compound  space group  system  method  remark  result
Ni3S  Cmcm, No. 63  +4.5% equibiaxial strain in (001)  r2SCAN  -  lowest zone-centre optic mode frequency (negative when imaginary) 82.63 cm^-1
AlK2Te4Tl  I-42m, No. 121  -  SevenNet-0 (machine-learned potential)  -  lowest zone-centre optic mode frequency (negative when imaginary) 26.39 cm^-1
AuLaMn2  R3m, No. 160  -  PBEsol  not the ground state  lowest zone-centre optic mode frequency (negative when imaginary) 39.85 cm^-1
AuKSe2  P4/mbm, No. 127  -3% equibiaxial strain in (100)  HISS  -  lowest zone-centre optic mode frequency (negative when imaginary) 18.66 cm^-1
alpha-VIr  Cmmm  +1.2% uniaxial strain along [010]  PBEsol  -  lowest zone-centre optic mode frequency (negative when imaginary) 120.5 cm^-1
KLiO2Pd  C2/m, No. 12  -  HSE06  -  lowest zone-centre optic mode frequency (negative when imaginary) -38.80 cm^-1
AgCuGa2Se4  I-42m, No. 121  in the AgCuAl2Se4 lattice  PBEsol  -  lowest zone-centre optic mode frequency (negative when imaginary) 45.00 cm^-1
SeSn2Te  R-3m, No. 166  -  PET-OMat-S (machine-learned potential)  -  lowest zone-centre optic mode frequency (negative when imaginary) -37.12 cm^-1
N  C2/c  at 2 GPa  PBEsol+D3(BJ)  -  lowest zone-centre optic mode frequency (negative when imaginary) 79.61 cm^-1
Bi2HgInP2  Pm, No. 6  -  PET-OMat-S (machine-learned potential)  -  lowest zone-centre optic mode frequency (negative when imaginary) 37.34 cm^-1
CrTa3  P4/mmm, No. 123  -1% equibiaxial strain in (100)  PET-OMat-S (machine-learned potential)  -  lowest zone-centre optic mode frequency (negative when imaginary) 91.29 cm^-1
Fr2LuAgBr6  Fm-3m  +1.5% uniaxial strain along [110]  r2SCAN+D3(BJ)-ATM  -  lowest zone-centre optic mode frequency (negative when imaginary) 20.96 cm^-1; one-third of the trace of the high-frequency dielectric tensor 3.464; isotropically averaged refractive index n(λ → ∞) 1.861